Task: estimate the r²SCAN result for RbLa2CuTe2S2 (space group #63).
Answer: total magnetic moment per atom 0.00 μB/atom

Task: estimate the G₀W₀@r2SCAN result for monoclinic RbTaO3 (space group #12).
Answer: minimum direct gap from r²SCAN-based G₀W₀ 5.93 eV and difference between the direct and fundamental band gaps (G0W0 from r2SCAN) 0.08 eV